Calculated properties

[DFT (PBE)] GaAl4P5 (Imm2): hole conductivity effective mass (directional harmonic mean) = 0.319 m_e
[r2SCAN+rVV10] In3Ga3Al2N8 (Cm): hole conductivity effective mass (directional harmonic mean) = 0.444 m_e
[DFT-LDA] 2H-SnS2 (P-3m1), sheet, 2 layers: hole conductivity effective mass (directional harmonic mean) = 0.415 m_e
[LDA (VWN)] r-BN, sheet, 1 layer: hole conductivity effective mass (directional harmonic mean) = 0.628 m_e
[DFT (PBEsol)] SnSi2O6 (C222) (remark: doubtful): hole conductivity effective mass (directional harmonic mean) = 1.918 m_e
[DFT (PBEsol)] La8O8TeSSe2 (C2/m): hole conductivity effective mass (directional harmonic mean) = 0.813 m_e, excess enthalpy over a mechanical mixture of P2/m La4O4SSe and P2/m La4O4TeSe = 10.61 meV atom⁻¹
[PBE+rVV10L] WSSe (R3m), sheet, 2 layers: hole conductivity effective mass (directional harmonic mean) = 0.979 m_e
[DFT (PBEsol)] Sc4In2Al3GaN10 (Cm): hole conductivity effective mass (directional harmonic mean) = 0.633 m_e, excess enthalpy over a mechanical mixture of R-3m Sc2InAl2N5 and R-3m Sc2InGa2N5 = 2.180 meV atom⁻¹
[DFT (PBEsol)] InAl2N3 (Cmc2_1): hole conductivity effective mass (directional harmonic mean) = 0.561 m_e
[vdW-DF] Li4GeS4 (Cmcm) (remark: doubtful): hole conductivity effective mass (directional harmonic mean) = 1.212 m_e
[DFT (PBEsol)] GaSc2AlO6 (R3) (remark: doubtful): hole conductivity effective mass (directional harmonic mean) = 1.062 m_e
[PBE+D3(BJ)] BiSbS3 (Cm): hole conductivity effective mass (directional harmonic mean) = 0.784 m_e
[DFT (r2SCAN)] Li2AlGaO4 (C222_1): hole conductivity effective mass (directional harmonic mean) = 2.737 m_e
[PBEsol+D3(BJ)] Sn3S5Se (Cm), sheet, 1 layer: hole conductivity effective mass (directional harmonic mean) = 0.435 m_e
[DFT (PBEsol)] Pb2ZrTiO6 (Fm-3m): hole conductivity effective mass (directional harmonic mean) = 0.437 m_e, Hill-averaged shear modulus G_H = 23.29 GPa, isotropic Young's modulus in the Voigt–Reuss–Hill (VRH) scheme = 66.99 GPa, C11 = 322.4 GPa, C12 = 108.9 GPa, C44 = 1.73 GPa [observed: PbZr0.5Ti0.5O3 (alloy): shear modulus = 30 GPa (ceramic, sample possibly porous)]
[PBE+D3(BJ)] BiSbSe2Te (R3m): hole conductivity effective mass (directional harmonic mean) = 0.127 m_e, Hill-averaged shear modulus G_H = 24.61 GPa, isotropic Young's modulus in the Voigt–Reuss–Hill (VRH) scheme = 61.18 GPa, C11 = 83.57 GPa, C12 = 24.09 GPa
[PBE+D3(BJ)] InGaSSe (R3m): hole conductivity effective mass (directional harmonic mean) = 0.215 m_e
[DFT (PBE)] Ba2SrPbHf4O12 (I4/mmm) (remark: doubtful): hole conductivity effective mass (directional harmonic mean) = 1.390 m_e
[PBE+D3] Janus SnSSe (P3m1): hole conductivity effective mass (directional harmonic mean) = 0.683 m_e
[DFT (PBEsol)] Al4Ta3NbO16 (Immm): hole conductivity effective mass (directional harmonic mean) = 1.640 m_e, excess enthalpy over a mechanical mixture of Cmmm AlNbO4 and Cmmm AlTaO4 = 0.062 meV atom⁻¹
[DFT-LDA] Sn3SSe5 (P31m): hole conductivity effective mass (directional harmonic mean) = 1.090 m_e
[DFT (r2SCAN)] LiGaO2 (P4_12_12) (remark: doubtful): hole conductivity effective mass (directional harmonic mean) = 6.722 m_e
[r2SCAN+rVV10] Sn3S2Se4 (Cm), sheet, 2 layers: hole conductivity effective mass (directional harmonic mean) = 0.374 m_e
[DFT (r2SCAN)] Mg3HgZn4S8 (R3m): hole conductivity effective mass (directional harmonic mean) = 0.469 m_e, excess enthalpy over a mechanical mixture of R3m HgZnS2 and R3m MgZnS2 = -0.105 meV atom⁻¹